Simulation summary

At the DFT-r2SCAN level, Sr2CN2I2 (space group No. 12) shows an avg. NN distance at the Sr site (3 neighbors) of 2.634 Å.
At the DFT-r2SCAN level, SrPbCdO2ICl (space group No. 8) shows an avg. NN distance at the Sr site (3 neighbors) of 2.434 Å.